We ran DFT-r2SCAN on Co2NbSn [Fm-3m] and found that its plasma frequency is 3.12 eV, its rms Fermi velocity is 4.03 ×10⁵ m/s, its resistivity times mean free path is 21.5 ×10⁻¹⁶ Ω m² and its spin polarisation of current is 96 %.
We ran DFT-r2SCAN on monoclinic CrMn2Na3Se6 [#12] and found that its plasma frequency is 1.45 eV, its rms Fermi velocity is 2.38 ×10⁵ m/s, its resistivity times mean free path is 59.4 ×10⁻¹⁶ Ω m², its lowest plasma frequency is 1.10 eV, its highest plasma frequency is 1.61 eV and its resistivity times mean free path along best axis is 50.0 ×10⁻¹⁶ Ω m².
When hexagonal RuCa3N3 [#176] is calculated with DFT-r2SCAN, the plasma frequency is 0.61 eV, the rms Fermi velocity is 1.26 ×10⁵ m/s, the resistivity times mean free path is 187 ×10⁻¹⁶ Ω m², the lowest plasma frequency is 0.41 eV, the highest plasma frequency is 0.88 eV and the resistivity times mean free path along best axis is 95.9 ×10⁻¹⁶ Ω m².
We ran r2SCAN+rVV10 on La6Sn2ON [Fm-3m] and found that its plasma frequency is 4.17 eV, its rms Fermi velocity is 4.84 ×10⁵ m/s and its resistivity times mean free path is 14.1 ×10⁻¹⁶ Ω m².